Computed values

GaB5P6 [Cm], neutral Ga-on-B antisite (site 2 of 5), 24-atom cell / r2SCAN / mean radial displacement of the defect's first coordination shell (positive outward): 0.208 Å / largest host-atom relaxation distance: 0.305 Å
hexagonal BaYZn₂Ge₂ [P6₃/mmc], neutral Ba-on-Y antisite defect, periodic cell with 36 atoms / r2SCAN / mean radial displacement of the defect's first coordination shell (positive outward): 0.104 Å / largest host-atom relaxation distance: 0.153 Å
Hf2ZrS4Se2 [P-3m1], neutral Zr-on-Hf antisite, 36-atom cell / r²SCAN+D3(BJ) / mean radial displacement of the defect's first coordination shell (positive outward): 0.022 Å / largest host-atom relaxation distance: 0.023 Å
tetragonal BaAgGa₆ [P4/mmm], neutral Ag vacancy, periodic cell with 32 atoms / r2SCAN / mean radial displacement of the defect's first coordination shell (positive outward): -0.212 Å / largest host-atom relaxation distance: 0.216 Å
melilite Sr₂CoGe₂O₇, neutral Co-on-Sr antisite defect, periodic cell with 48 atoms / HSE06 / mean radial displacement of the defect's first coordination shell (positive outward): 0.008 Å / largest host-atom relaxation distance: 0.473 Å
monoclinic Hg₃Zn₅S₄Se₄ [Pm], neutral Se vacancy (site 2 of 4), periodic cell with 32 atoms / r2SCAN / mean radial displacement of the defect's first coordination shell (positive outward): -0.213 Å / largest host-atom relaxation distance: 1.052 Å
trigonal ordered In₀.₇₅Ga₀.₂₅As [P3m1], neutral In vacancy (site 2 of 3), periodic cell with 32 atoms / r2SCAN / mean radial displacement of the defect's first coordination shell (positive outward): -0.244 Å / largest host-atom relaxation distance: 0.269 Å
orthorhombic Ti₃VN₄ [Cmmm], neutral vanadium vacancy, periodic cell with 32 atoms / r2SCAN / mean radial displacement of the defect's first coordination shell (positive outward): 0.070 Å / largest host-atom relaxation distance: 0.121 Å